Simulation summary

r2SCAN+U predicts that 1:2 ordered perovskite barium cobalt tantalate has a Ta–O nearest-neighbor distance of 1.93 Å, a Co–O nearest-neighbor distance of 2.13 Å and a Ba–O nearest-neighbor distance of 2.88 Å.

DFT (r2SCAN) predicts that tetragonal KCu4S3 [No. 123] has a Cu–S nearest-neighbor distance of 2.30 Å and a K–S nearest-neighbor distance of 3.33 Å.

DFT (r2SCAN) predicts that cubic Nb3Te [No. 223] has a NN Nb–Nb separation of 2.63 Å and a Nb–Te nearest-neighbor distance of 2.95 Å.

r2SCAN+rVV10 predicts that antiperovskite Ba3SnO [No. 221] has a Ba–O nearest-neighbor distance of 2.72 Å and a Ba–Sn nearest-neighbor distance of 3.84 Å.